Relaxed structures from a DFT study of a neutral Te atom on Ge's site in clean Ge(001)-2×1, strained by −3.0% in its plane

They can include metastable forms and reference structures, such as a clean host or a free molecule. Learned potentials proposed many of the starting structures, and made any amorphous part.

A slab (Ge111H16Te), relaxed in r2SCAN+rVV10 with the first 32 atoms held:
128
Lattice="10.975 0 0 0 10.975 0 0 0 32.5" pbc="T T F"
H 3.304 0.56 6
H 8.791 0.56 6
H 4.928 2.184 6
H 10.415 2.184 6
H 0.56 3.304 6
H 6.047 3.304 6
H 2.184 4.928 6
H 7.671 4.928 6
H 3.304 6.047 6
H 8.791 6.047 6
H 4.928 7.671 6
H 10.415 7.671 6
H 0.56 8.791 6
H 6.047 8.791 6
H 2.184 10.415 6
H 7.671 10.415 6
Ge 4.116 1.372 7.026
Ge 9.603 1.372 7.026
Ge 1.372 4.116 7.026
Ge 6.859 4.116 7.026
Ge 4.116 6.859 7.026
Ge 9.603 6.859 7.026
Ge 1.372 9.603 7.026
Ge 6.859 9.603 7.026
Ge 0 0 8.47
Ge 5.487 0 8.47
Ge 2.744 2.744 8.47
Ge 8.231 2.744 8.47
Ge 0 5.487 8.47
Ge 5.487 5.487 8.47
Ge 2.744 8.231 8.47
Ge 8.231 8.231 8.47
Ge 1.374 1.374 9.916
Ge 6.872 1.351 9.908
Ge 4.116 4.116 9.906
Ge 9.618 4.109 9.905
Ge 1.351 6.872 9.908
Ge 6.86 6.86 9.905
Ge 4.108 9.618 9.905
Ge 9.603 9.603 9.923
Ge 5.461 2.699 11.331
Ge 2.699 5.461 11.331
Ge 8.272 5.516 11.333
Ge 5.516 8.272 11.333
Ge 2.742 0.002 11.366
Ge 8.241 0.001 11.385
Ge 0.001 2.742 11.366
Ge 0.001 8.241 11.385
Ge 7.001 3.967 12.657
Ge 3.967 7.001 12.657
Ge 4.117 1.357 12.83
Ge 9.623 1.374 12.828
Ge 1.357 4.117 12.83
Ge 9.608 6.863 12.841
Ge 1.374 9.623 12.828
Ge 6.862 9.608 12.841
Ge 0.034 0.034 14.297
Ge 5.493 0.003 14.29
Ge 2.734 2.734 14.26
Ge 8.277 2.744 14.305
Ge 0.003 5.493 14.29
Te 5.537 5.537 14.277
Ge 2.743 8.277 14.305
Ge 8.267 8.268 14.292
Ge 6.877 1.377 15.719
Ge 1.377 6.877 15.719
Ge 9.636 9.636 15.734
Ge 1.396 1.396 15.78
Ge 9.625 4.138 15.774
Ge 4.138 9.625 15.774
Ge 4.003 4.003 15.866
Ge 7.048 7.048 15.989
Ge 2.776 0.032 17.239
Ge 8.26 0.028 17.174
Ge 5.547 2.739 17.206
Ge 0.032 2.776 17.239
Ge 2.739 5.547 17.205
Ge 0.028 8.26 17.174
Ge 8.319 5.496 17.307
Ge 5.496 8.319 17.307
Ge 4.173 1.407 18.679
Ge 9.613 1.379 18.655
Ge 6.865 4.127 18.683
Ge 1.407 4.173 18.679
Ge 4.127 6.865 18.683
Ge 9.698 6.916 18.699
Ge 1.379 9.613 18.654
Ge 6.916 9.698 18.698
Ge 2.8 2.801 20.102
Ge 8.253 2.754 20.11
Ge 5.472 5.472 20.136
Ge 2.754 8.253 20.109
Ge 8.288 8.288 20.107
Ge 10.96 10.961 20.113
Ge 5.576 0.102 20.165
Ge 0.102 5.576 20.165
Ge 1.397 1.398 21.461
Ge 9.645 4.16 21.479
Ge 6.888 6.889 21.471
Ge 4.159 9.645 21.479
Ge 6.925 1.448 21.682
Ge 4.125 4.125 21.664
Ge 1.448 6.925 21.681
Ge 9.619 9.619 21.655
Ge 2.777 0.041 22.894
Ge 0.039 2.778 22.895
Ge 8.265 5.527 22.903
Ge 5.525 8.265 22.902
Ge 8.276 0.04 23.143
Ge 0.04 8.276 23.142
Ge 5.528 2.795 23.155
Ge 2.795 5.528 23.154
Ge 4.191 1.263 24.501
Ge 9.797 1.369 24.511
Ge 1.264 4.191 24.501
Ge 6.856 4.314 24.524
Ge 9.682 6.754 24.502
Ge 4.315 6.854 24.524
Ge 6.754 9.68 24.501
Ge 1.37 9.797 24.509
Ge 2.093 2.093 25.325
Ge 8.963 3.474 25.319
Ge 7.588 7.587 25.333
Ge 3.474 8.96 25.318
Ge 0.427 0.425 26.18
Ge 10.632 5.143 26.161
Ge 5.923 5.922 26.196
Ge 5.142 10.629 26.16

A slab (Ge111H16Te, net moment 1 μB), relaxed in r2SCAN+rVV10 with the first 32 atoms held:
128
Lattice="10.975 0 0 0 10.975 0 0 0 32.5" pbc="T T F"
H 3.304 0.56 6
H 8.791 0.56 6
H 4.928 2.184 6
H 10.415 2.184 6
H 0.56 3.304 6
H 6.047 3.304 6
H 2.184 4.928 6
H 7.671 4.928 6
H 3.304 6.047 6
H 8.791 6.047 6
H 4.928 7.671 6
H 10.415 7.671 6
H 0.56 8.791 6
H 6.047 8.791 6
H 2.184 10.415 6
H 7.671 10.415 6
Ge 4.116 1.372 7.026
Ge 9.603 1.372 7.026
Ge 1.372 4.116 7.026
Ge 6.859 4.116 7.026
Ge 4.116 6.859 7.026
Ge 9.603 6.859 7.026
Ge 1.372 9.603 7.026
Ge 6.859 9.603 7.026
Ge 0 0 8.47
Ge 5.487 0 8.47
Ge 2.744 2.744 8.47
Ge 8.231 2.744 8.47
Ge 0 5.487 8.47
Ge 5.487 5.487 8.47
Ge 2.744 8.231 8.47
Ge 8.231 8.231 8.47
Ge 6.874 1.348 9.907
Ge 1.374 1.374 9.915
Ge 4.117 4.117 9.907
Ge 9.617 4.109 9.906
Ge 1.348 6.874 9.907
Ge 6.86 6.86 9.907
Ge 4.109 9.617 9.906
Ge 9.604 9.604 9.923
Ge 5.464 2.696 11.328
Ge 2.696 5.463 11.328
Ge 8.272 5.514 11.335
Ge 5.514 8.271 11.334
Ge 2.744 0.003 11.365
Ge 8.242 0 11.386
Ge 0.004 2.743 11.365
Ge 0 8.242 11.386
Ge 7.001 3.962 12.661
Ge 3.962 7.001 12.66
Ge 4.12 1.358 12.829
Ge 9.627 1.375 12.828
Ge 1.359 4.119 12.829
Ge 9.606 6.865 12.842
Ge 1.375 9.626 12.828
Ge 6.865 9.605 12.842
Ge 0.043 0.042 14.296
Ge 5.5 0.008 14.288
Ge 2.745 2.745 14.259
Ge 8.283 2.745 14.304
Ge 0.009 5.499 14.288
Te 5.558 5.558 14.273
Ge 2.746 8.283 14.303
Ge 8.272 8.272 14.299
Ge 6.885 1.381 15.719
Ge 1.382 6.884 15.718
Ge 9.644 9.643 15.736
Ge 1.405 1.404 15.777
Ge 9.631 4.143 15.77
Ge 4.143 9.631 15.769
Ge 4.025 4.024 15.855
Ge 7.058 7.057 16.008
Ge 2.783 0.036 17.236
Ge 8.269 0.036 17.174
Ge 0.037 2.782 17.235
Ge 5.56 2.751 17.201
Ge 2.752 5.56 17.201
Ge 0.037 8.268 17.174
Ge 8.331 5.497 17.31
Ge 5.498 8.33 17.309
Ge 4.181 1.416 18.672
Ge 9.621 1.386 18.655
Ge 6.876 4.132 18.686
Ge 1.417 4.18 18.671
Ge 4.133 6.875 18.685
Ge 9.709 6.922 18.699
Ge 1.387 9.62 18.655
Ge 6.923 9.708 18.698
Ge 2.807 2.807 20.096
Ge 8.262 2.759 20.113
Ge 5.482 5.481 20.135
Ge 2.76 8.261 20.113
Ge 8.295 8.295 20.103
Ge 10.97 10.969 20.113
Ge 5.581 0.112 20.162
Ge 0.113 5.58 20.162
Ge 1.407 1.406 21.46
Ge 9.655 4.166 21.48
Ge 6.898 6.898 21.473
Ge 4.166 9.654 21.48
Ge 6.931 1.453 21.682
Ge 4.132 4.132 21.659
Ge 1.454 6.931 21.683
Ge 9.626 9.625 21.653
Ge 2.781 0.045 22.894
Ge 0.045 2.779 22.895
Ge 8.271 5.53 22.901
Ge 5.529 8.27 22.902
Ge 8.28 0.041 23.142
Ge 0.042 8.28 23.141
Ge 5.53 2.799 23.152
Ge 2.799 5.529 23.153
Ge 4.196 1.266 24.501
Ge 9.799 1.374 24.507
Ge 1.267 4.194 24.501
Ge 6.863 4.315 24.518
Ge 9.686 6.756 24.502
Ge 4.316 6.861 24.52
Ge 6.756 9.684 24.502
Ge 1.377 9.798 24.506
Ge 2.095 2.094 25.322
Ge 8.962 3.472 25.329
Ge 7.59 7.588 25.33
Ge 3.475 8.962 25.33
Ge 0.427 0.425 26.173
Ge 10.635 5.145 26.162
Ge 5.924 5.921 26.186
Ge 5.147 10.635 26.163

A slab (Ge111H16Te), relaxed in r2SCAN+rVV10 with the first 32 atoms held:
128
Lattice="10.975 0 0 0 10.975 0 0 0 32.5" pbc="T T F"
H 3.304 0.56 6
H 8.791 0.56 6
H 4.928 2.184 6
H 10.415 2.184 6
H 0.56 3.304 6
H 6.047 3.304 6
H 2.184 4.928 6
H 7.671 4.928 6
H 3.304 6.047 6
H 8.791 6.047 6
H 4.928 7.671 6
H 10.415 7.671 6
H 0.56 8.791 6
H 6.047 8.791 6
H 2.184 10.415 6
H 7.671 10.415 6
Ge 4.116 1.372 7.026
Ge 9.603 1.372 7.026
Ge 1.372 4.116 7.026
Ge 6.859 4.116 7.026
Ge 4.116 6.859 7.026
Ge 9.603 6.859 7.026
Ge 1.372 9.603 7.026
Ge 6.859 9.603 7.026
Ge 0 0 8.47
Ge 5.487 0 8.47
Ge 2.744 2.744 8.47
Ge 8.231 2.744 8.47
Ge 0 5.487 8.47
Ge 5.487 5.487 8.47
Ge 2.744 8.231 8.47
Ge 8.231 8.231 8.47
Ge 1.372 1.372 9.916
Ge 6.87 1.355 9.911
Ge 4.115 4.115 9.908
Ge 9.62 4.106 9.904
Ge 1.355 6.87 9.911
Ge 6.859 6.859 9.904
Ge 4.106 9.62 9.904
Ge 9.602 9.602 9.922
Ge 5.458 2.701 11.339
Ge 2.701 5.458 11.339
Ge 8.271 5.513 11.328
Ge 5.513 8.271 11.327
Ge 2.738 -0.001 11.368
Ge -0.001 2.738 11.368
Ge 10.974 8.237 11.382
Ge 8.237 10.973 11.382
Ge 7.006 3.972 12.664
Ge 3.972 7.006 12.663
Ge 4.108 1.356 12.834
Ge 9.617 1.368 12.827
Ge 1.356 4.108 12.834
Ge 9.606 6.856 12.835
Ge 1.368 9.617 12.827
Ge 6.856 9.606 12.835
Ge 0.009 0.009 14.293
Ge 2.711 2.711 14.276
Ge 8.267 2.73 14.308
Te 5.496 5.496 14.288
Ge 10.968 5.481 14.286
Ge 8.247 8.247 14.28
Ge 2.73 8.267 14.308
Ge 5.481 10.968 14.286
Ge 6.86 1.361 15.72
Ge 1.362 6.859 15.72
Ge 9.612 9.611 15.733
Ge 1.366 1.365 15.782
Ge 9.617 4.122 15.771
Ge 4.123 9.616 15.771
Ge 3.967 3.966 15.901
Ge 7.018 7.018 15.961
Ge 2.748 0.002 17.24
Ge 8.232 0 17.173
Ge 0.003 2.747 17.24
Ge 5.519 2.7 17.218
Ge 2.7 5.518 17.218
Ge 0 8.232 17.173
Ge 8.282 5.462 17.293
Ge 5.463 8.282 17.293
Ge 4.135 1.377 18.687
Ge 9.576 1.356 18.656
Ge 1.377 4.134 18.687
Ge 6.843 4.089 18.684
Ge 4.089 6.842 18.684
Ge 9.654 6.891 18.689
Ge 1.356 9.576 18.656
Ge 6.892 9.653 18.69
Ge 5.512 0.027 20.144
Ge 8.193 2.693 20.133
Ge 2.793 2.792 20.126
Ge 0.028 5.512 20.144
Ge 5.467 5.467 20.115
Ge 2.693 8.193 20.133
Ge 8.281 8.28 20.125
Ge 10.954 10.954 20.092
Ge 1.377 1.377 21.464
Ge 9.592 4.109 21.488
Ge 6.87 6.87 21.474
Ge 4.109 9.592 21.489
Ge 6.844 1.362 21.677
Ge 4.137 4.136 21.662
Ge 1.363 6.843 21.677
Ge 9.629 9.629 21.653
Ge 2.738 0.003 22.897
Ge 0.004 2.739 22.897
Ge 8.224 5.489 22.906
Ge 5.489 8.224 22.907
Ge 8.238 0 23.142
Ge 0.001 8.237 23.142
Ge 5.49 2.752 23.151
Ge 2.753 5.489 23.151
Ge 3.966 1.413 24.504
Ge 9.57 1.519 24.508
Ge 1.414 3.965 24.504
Ge 7.005 4.086 24.52
Ge 9.456 6.903 24.505
Ge 4.087 7.004 24.52
Ge 6.905 9.455 24.506
Ge 1.52 9.569 24.508
Ge 0.694 0.693 25.331
Ge 10.289 4.801 25.316
Ge 6.187 6.185 25.347
Ge 4.802 10.287 25.316
Ge 2.364 2.362 26.173
Ge 8.624 3.132 26.167
Ge 7.86 7.858 26.178
Ge 3.133 8.623 26.167

A slab (Ge111H16Te, net moment 1 μB), relaxed in r2SCAN+rVV10 with the first 32 atoms held:
128
Lattice="10.975 0 0 0 10.975 0 0 0 32.5" pbc="T T F"
H 3.304 0.56 6
H 8.791 0.56 6
H 4.928 2.184 6
H 10.415 2.184 6
H 0.56 3.304 6
H 6.047 3.304 6
H 2.184 4.928 6
H 7.671 4.928 6
H 3.304 6.047 6
H 8.791 6.047 6
H 4.928 7.671 6
H 10.415 7.671 6
H 0.56 8.791 6
H 6.047 8.791 6
H 2.184 10.415 6
H 7.671 10.415 6
Ge 4.116 1.372 7.026
Ge 9.603 1.372 7.026
Ge 1.372 4.116 7.026
Ge 6.859 4.116 7.026
Ge 4.116 6.859 7.026
Ge 9.603 6.859 7.026
Ge 1.372 9.603 7.026
Ge 6.859 9.603 7.026
Ge 0 0 8.47
Ge 5.487 0 8.47
Ge 2.744 2.744 8.47
Ge 8.231 2.744 8.47
Ge 0 5.487 8.47
Ge 5.487 5.487 8.47
Ge 2.744 8.231 8.47
Ge 8.231 8.231 8.47
Ge 1.373 1.372 9.915
Ge 6.87 1.354 9.91
Ge 4.116 4.116 9.909
Ge 9.62 4.106 9.904
Ge 1.354 6.869 9.91
Ge 6.859 6.858 9.904
Ge 4.107 9.62 9.904
Ge 9.602 9.602 9.922
Ge 5.46 2.7 11.337
Ge 2.7 5.46 11.337
Ge 8.271 5.512 11.328
Ge 5.512 8.271 11.327
Ge 2.739 0 11.367
Ge 0 2.738 11.367
Ge 10.973 8.236 11.382
Ge 8.236 10.973 11.382
Ge 7.008 3.967 12.663
Ge 3.967 7.008 12.662
Ge 4.109 1.356 12.833
Ge 9.618 1.368 12.827
Ge 1.357 4.108 12.833
Ge 9.604 6.856 12.835
Ge 1.369 9.617 12.827
Ge 6.857 9.603 12.834
Ge 0.011 0.01 14.291
Ge 2.715 2.714 14.276
Ge 8.268 2.729 14.307
Te 5.504 5.505 14.289
Ge 10.968 5.481 14.283
Ge 8.247 8.246 14.284
Ge 2.73 8.268 14.306
Ge 5.482 10.967 14.283
Ge 6.861 1.361 15.718
Ge 1.362 6.86 15.717
Ge 9.615 9.613 15.733
Ge 1.368 1.367 15.78
Ge 9.618 4.122 15.768
Ge 4.124 9.616 15.768
Ge 3.977 3.975 15.898
Ge 7.023 7.02 15.974
Ge 2.751 0.004 17.238
Ge 8.236 0.003 17.172
Ge 0.006 2.749 17.237
Ge 5.525 2.703 17.216
Ge 2.705 5.524 17.215
Ge 0.005 8.235 17.172
Ge 8.288 5.461 17.295
Ge 5.463 8.286 17.294
Ge 4.138 1.38 18.684
Ge 9.579 1.359 18.654
Ge 1.382 4.137 18.683
Ge 6.848 4.089 18.684
Ge 4.091 6.846 18.684
Ge 9.659 6.893 18.689
Ge 1.36 9.578 18.655
Ge 6.895 9.657 18.688
Ge 5.515 0.031 20.142
Ge 8.198 2.695 20.135
Ge 2.795 2.793 20.122
Ge 0.033 5.513 20.142
Ge 5.47 5.469 20.112
Ge 2.697 8.196 20.135
Ge 8.283 8.281 20.123
Ge 10.957 10.956 20.09
Ge 1.378 1.379 21.462
Ge 9.597 4.112 21.488
Ge 6.872 6.872 21.473
Ge 4.112 9.596 21.488
Ge 6.848 1.364 21.677
Ge 4.139 4.138 21.659
Ge 1.366 6.846 21.677
Ge 9.632 9.63 21.65
Ge 2.743 0.01 22.895
Ge 0.009 2.743 22.896
Ge 8.23 5.494 22.905
Ge 5.494 8.23 22.906
Ge 8.244 0.003 23.141
Ge 5.494 2.757 23.148
Ge 2.759 5.491 23.149
Ge 0.005 8.242 23.14
Ge 3.971 1.415 24.5
Ge 9.575 1.523 24.506
Ge 1.419 3.968 24.502
Ge 7.01 4.089 24.516
Ge 9.462 6.906 24.504
Ge 4.091 7.008 24.517
Ge 6.91 9.459 24.506
Ge 1.525 9.574 24.505
Ge 0.7 0.698 25.327
Ge 10.296 4.805 25.32
Ge 6.191 6.189 25.344
Ge 4.81 10.293 25.321
Ge 2.371 2.367 26.17
Ge 8.627 3.134 26.165
Ge 7.865 7.861 26.176
Ge 3.137 8.627 26.165

A slab (Ge111H16Te), relaxed in r2SCAN+rVV10 with the first 32 atoms held:
128
Lattice="10.975 0 0 0 10.975 0 0 0 32.5" pbc="T T F"
H 3.304 0.56 6
H 8.791 0.56 6
H 4.928 2.184 6
H 10.415 2.184 6
H 0.56 3.304 6
H 6.047 3.304 6
H 2.184 4.928 6
H 7.671 4.928 6
H 3.304 6.047 6
H 8.791 6.047 6
H 4.928 7.671 6
H 10.415 7.671 6
H 0.56 8.791 6
H 6.047 8.791 6
H 2.184 10.415 6
H 7.671 10.415 6
Ge 4.116 1.372 7.026
Ge 9.603 1.372 7.026
Ge 1.372 4.116 7.026
Ge 6.859 4.116 7.026
Ge 4.116 6.859 7.026
Ge 9.603 6.859 7.026
Ge 1.372 9.603 7.026
Ge 6.859 9.603 7.026
Ge 0 0 8.47
Ge 5.487 0 8.47
Ge 2.744 2.744 8.47
Ge 8.231 2.744 8.47
Ge 0 5.487 8.47
Ge 5.487 5.487 8.47
Ge 2.744 8.231 8.47
Ge 8.231 8.231 8.47
Ge 1.372 1.372 9.904
Ge 6.859 1.371 9.91
Ge 4.116 4.116 9.91
Ge 9.603 4.116 9.904
Ge 1.372 6.859 9.91
Ge 6.859 6.86 9.904
Ge 4.116 9.603 9.904
Ge 9.603 9.603 9.91
Ge 2.743 0 11.341
Ge 0.001 2.744 11.343
Ge 8.231 5.488 11.341
Ge 5.488 8.231 11.343
Ge 8.231 -0.001 11.355
Ge 5.487 2.743 11.354
Ge 2.744 5.487 11.355
Ge 0 8.231 11.354
Ge 4.11 1.367 12.791
Ge 9.608 1.377 12.79
Ge 1.368 4.11 12.793
Ge 6.865 4.12 12.79
Ge 4.12 6.864 12.791
Ge 9.597 6.854 12.79
Ge 1.377 9.608 12.79
Ge 6.856 9.597 12.793
Ge 0.005 0.005 14.232
Ge 2.734 2.731 14.238
Ge 8.242 2.755 14.233
Ge 5.493 5.493 14.233
Ge 10.968 5.482 14.233
Ge 2.754 8.242 14.233
Ge 8.222 8.22 14.238
Ge 5.481 10.969 14.233
Ge 1.368 1.364 15.701
Ge 6.86 1.377 15.653
Ge 4.114 4.114 15.656
Ge 9.607 4.117 15.699
Ge 1.371 6.865 15.653
Ge 6.856 6.853 15.701
Ge 4.119 9.605 15.7
Ge 9.602 9.603 15.657
Ge 8.228 0.003 17.086
Ge 5.489 2.745 17.093
Ge 2.739 5.488 17.085
Ge 0.003 8.236 17.093
Ge 10.974 2.74 17.153
Ge 8.232 5.483 17.154
Ge 5.486 8.229 17.152
Ge 2.744 10.971 17.155
Ge 9.575 1.349 18.566
Ge 4.136 1.396 18.565
Ge 1.398 4.132 18.561
Ge 6.844 4.085 18.573
Ge 4.085 6.836 18.561
Ge 9.627 6.882 18.561
Ge 1.357 9.576 18.578
Ge 6.882 9.625 18.56
Ge 5.507 0.021 20.002
Ge 8.189 2.692 20.03
Ge 2.791 2.791 20.016
Ge 0.026 5.506 19.997
Ge 5.455 5.461 19.997
Ge 2.704 8.177 20.03
Ge 8.283 8.283 20.004
Ge 10.951 10.955 20.008
Ge 6.853 6.886 21.331
Ge 1.37 1.398 21.362
Ge 9.584 4.127 21.365
Ge 4.108 9.598 21.371
Ge 9.624 9.615 21.546
Ge 6.84 1.34 21.553
Ge 4.136 4.127 21.55
Ge 1.351 6.827 21.552
Ge 2.721 0.002 22.781
Ge 10.964 2.762 22.797
Ge 8.197 5.511 22.758
Ge 5.499 8.236 22.79
Ge 5.473 2.72 23.028
Ge 2.734 5.462 23.035
Ge 10.957 8.205 23.023
Ge 8.221 10.945 23.03
Ge 7.054 4.058 24.319
Ge 4.068 7.045 24.333
Ge 3.979 1.369 24.401
Ge 9.556 1.5 24.386
Ge 1.45 3.932 24.439
Ge 9.44 6.852 24.381
Ge 6.939 9.395 24.427
Ge 1.508 9.535 24.385
Ge 0.691 0.671 25.22
Ge 10.295 4.744 25.198
Ge 4.817 10.232 25.204
Te 5.841 5.823 25.881
Ge 8.588 3.103 26.039
Ge 3.118 8.584 26.045
Ge 2.392 2.314 26.085
Ge 7.877 7.789 26.109

A slab (Ge111H16Te), relaxed in r2SCAN+rVV10 with the first 32 atoms held:
128
Lattice="10.975 0 0 0 10.975 0 0 0 32.5" pbc="T T F"
H 3.304 0.56 6
H 8.791 0.56 6
H 4.928 2.184 6
H 10.415 2.184 6
H 0.56 3.304 6
H 6.047 3.304 6
H 2.184 4.928 6
H 7.671 4.928 6
H 3.304 6.047 6
H 8.791 6.047 6
H 4.928 7.671 6
H 10.415 7.671 6
H 0.56 8.791 6
H 6.047 8.791 6
H 2.184 10.415 6
H 7.671 10.415 6
Ge 4.116 1.372 7.026
Ge 9.603 1.372 7.026
Ge 1.372 4.116 7.026
Ge 6.859 4.116 7.026
Ge 4.116 6.859 7.026
Ge 9.603 6.859 7.026
Ge 1.372 9.603 7.026
Ge 6.859 9.603 7.026
Ge 0 0 8.47
Ge 5.487 0 8.47
Ge 2.744 2.744 8.47
Ge 8.231 2.744 8.47
Ge 0 5.487 8.47
Ge 5.487 5.487 8.47
Ge 2.744 8.231 8.47
Ge 8.231 8.231 8.47
Ge 1.371 1.372 9.904
Ge 6.86 1.371 9.91
Ge 4.116 4.116 9.91
Ge 9.603 4.116 9.904
Ge 1.372 6.859 9.91
Ge 6.859 6.859 9.904
Ge 4.116 9.603 9.904
Ge 9.603 9.604 9.91
Ge 2.744 0 11.341
Ge 0 2.744 11.344
Ge 8.231 5.488 11.342
Ge 5.488 8.231 11.344
Ge 8.232 0 11.356
Ge 5.486 2.742 11.353
Ge 2.745 5.487 11.355
Ge 0 8.231 11.353
Ge 4.11 1.366 12.791
Ge 9.608 1.378 12.793
Ge 1.369 4.111 12.793
Ge 6.863 4.119 12.787
Ge 4.119 6.866 12.794
Ge 9.598 6.855 12.789
Ge 1.376 9.608 12.789
Ge 6.857 9.596 12.793
Ge 0.008 0.006 14.233
Ge 2.735 2.733 14.237
Ge 8.237 2.755 14.234
Ge 5.496 5.493 14.231
Ge 10.969 5.483 14.233
Ge 2.749 8.243 14.236
Ge 8.227 8.221 14.238
Ge 5.48 10.965 14.232
Ge 1.371 1.366 15.702
Ge 6.858 1.37 15.652
Ge 4.115 4.117 15.655
Ge 9.604 4.121 15.696
Ge 1.366 6.867 15.659
Ge 6.86 6.854 15.698
Ge 4.116 9.605 15.701
Ge 9.609 9.602 15.66
Ge 5.485 2.74 17.088
Ge 10.969 2.742 17.145
Ge 2.742 5.494 17.085
Ge 0.005 8.239 17.109
Ge 5.486 8.225 17.146
Ge 8.231 10.974 17.087
Ge 8.241 5.494 17.156
Ge 2.745 10.974 17.16
Ge 1.387 4.141 18.55
Ge 9.584 1.345 18.563
Ge 4.135 1.4 18.572
Ge 6.847 4.086 18.553
Ge 4.087 6.842 18.565
Ge 9.619 6.895 18.584
Ge 1.365 9.581 18.592
Ge 6.882 9.618 18.554
Ge 5.507 0.008 19.995
Ge 8.192 2.697 20.011
Ge 2.757 2.786 20.006
Ge 5.463 5.447 19.981
Ge 0.047 5.529 20.007
Ge 2.727 8.192 20.045
Ge 8.261 8.287 20.034
Ge 10.947 10.957 20.02
Ge 9.621 4.098 21.346
Ge 1.376 1.384 21.387
Ge 6.787 6.902 21.355
Ge 4.133 9.6 21.403
Ge 6.882 1.31 21.528
Ge 4.09 4.157 21.518
Ge 1.379 6.846 21.569
Ge 9.614 9.631 21.565
Ge 8.328 5.624 22.677
Ge 2.767 0.022 22.802
Ge 0.017 2.781 22.825
Ge 5.309 2.564 22.895
Ge 5.497 8.254 22.867
Ge 0.023 8.254 23.024
Ge 2.796 5.527 23.072
Ge 8.22 10.951 23.08
Ge 9.563 1.535 24.405
Ge 1.525 3.952 24.433
Te 6.87 4.212 24.381
Ge 9.493 6.9 24.406
Ge 1.545 9.576 24.41
Ge 4.019 1.268 24.49
Ge 4.067 7.09 24.457
Ge 6.902 9.438 24.466
Ge 0.718 0.73 25.22
Ge 10.393 4.798 25.205
Ge 4.959 10.33 25.657
Ge 5.99 6.301 25.826
Ge 2.432 2.346 26.09
Ge 8.713 3.148 26.125
Ge 7.999 7.92 26.122
Ge 3.072 8.632 26.147

A slab (Ge111H16Te), relaxed in r2SCAN+rVV10 with the first 32 atoms held:
128
Lattice="10.975 0 0 0 10.975 0 0 0 32.5" pbc="T T F"
H 3.304 0.56 6
H 8.791 0.56 6
H 4.928 2.184 6
H 10.415 2.184 6
H 0.56 3.304 6
H 6.047 3.304 6
H 2.184 4.928 6
H 7.671 4.928 6
H 3.304 6.047 6
H 8.791 6.047 6
H 4.928 7.671 6
H 10.415 7.671 6
H 0.56 8.791 6
H 6.047 8.791 6
H 2.184 10.415 6
H 7.671 10.415 6
Ge 4.116 1.372 7.026
Ge 9.603 1.372 7.026
Ge 1.372 4.116 7.026
Ge 6.859 4.116 7.026
Ge 4.116 6.859 7.026
Ge 9.603 6.859 7.026
Ge 1.372 9.603 7.026
Ge 6.859 9.603 7.026
Ge 0 0 8.47
Ge 5.487 0 8.47
Ge 2.744 2.744 8.47
Ge 8.231 2.744 8.47
Ge 0 5.487 8.47
Ge 5.487 5.487 8.47
Ge 2.744 8.231 8.47
Ge 8.231 8.231 8.47
Ge 1.372 1.371 9.904
Ge 6.86 1.372 9.91
Ge 4.115 4.116 9.91
Ge 9.603 4.116 9.903
Ge 1.372 6.86 9.91
Ge 6.859 6.859 9.904
Ge 4.115 9.603 9.904
Ge 9.603 9.603 9.911
Ge 2.744 -0.001 11.343
Ge 0 2.744 11.341
Ge 8.232 5.488 11.343
Ge 5.487 8.232 11.342
Ge 8.231 0.001 11.355
Ge 5.488 2.744 11.354
Ge 2.744 5.488 11.355
Ge 0 8.232 11.355
Ge 4.111 1.368 12.79
Ge 9.609 1.378 12.791
Ge 1.366 4.111 12.79
Ge 6.865 4.12 12.791
Ge 4.12 6.866 12.792
Ge 9.598 6.856 12.792
Ge 1.377 9.607 12.793
Ge 6.855 9.598 12.79
Ge 0.007 0.008 14.235
Ge 2.734 2.735 14.232
Ge 8.241 2.752 14.236
Ge 5.498 5.497 14.232
Ge 10.968 5.481 14.233
Ge 2.752 8.239 14.239
Ge 8.223 8.225 14.236
Ge 5.48 10.968 14.231
Ge 4.114 4.119 15.648
Ge 1.372 1.37 15.7
Ge 6.862 1.367 15.655
Ge 9.604 4.12 15.7
Ge 1.369 6.86 15.66
Ge 6.861 6.86 15.702
Ge 4.118 9.607 15.701
Ge 9.604 9.603 15.658
Ge 0.001 2.746 17.149
Ge 5.488 2.746 17.078
Ge 2.749 5.488 17.089
Ge -0.001 8.234 17.096
Ge 8.231 10.973 17.096
Ge 8.241 5.499 17.157
Ge 5.492 8.236 17.154
Ge 2.739 10.971 17.156
Ge 6.835 4.096 18.55
Ge 9.591 1.343 18.566
Ge 4.14 1.401 18.554
Ge 1.392 4.146 18.563
Ge 4.083 6.853 18.565
Ge 9.628 6.893 18.583
Ge 1.349 9.578 18.576
Ge 6.9 9.61 18.579
Ge 5.489 0.007 19.993
Ge 2.745 2.74 20.005
Ge 8.221 2.744 19.994
Ge 0.045 5.53 20.015
Ge 5.485 5.489 19.988
Ge 2.7 8.193 20.033
Ge 10.941 10.937 20.019
Ge 8.27 8.259 20.057
Ge 1.349 1.363 21.398
Ge 9.621 4.129 21.367
Ge 6.846 6.865 21.415
Ge 4.112 9.59 21.385
Ge 6.98 1.252 21.465
Ge 3.994 4.249 21.455
Ge 1.368 6.856 21.58
Ge 9.626 9.607 21.581
Ge 0.023 2.789 22.8
Ge 8.316 5.549 22.791
Ge 5.51 8.277 22.83
Ge 2.74 10.968 22.796
Te 5.515 2.781 23.131
Ge 2.74 5.525 23.121
Ge 0.029 8.249 23.082
Ge 8.284 10.974 23.111
Ge 9.612 1.575 24.42
Ge 1.34 4.015 24.425
Ge 9.518 6.877 24.443
Ge 6.846 9.525 24.435
Ge 4.119 7.054 24.453
Ge 1.585 9.533 24.466
Ge 3.854 1.206 24.582
Ge 7.309 4.23 24.615
Ge 0.746 0.699 25.214
Ge 6.271 6.312 25.289
Ge 10.427 4.954 25.654
Ge 4.966 10.36 25.741
Ge 7.947 7.976 26.033
Ge 2.33 2.444 26.092
Ge 8.745 3.063 26.25
Ge 3.138 8.574 26.181
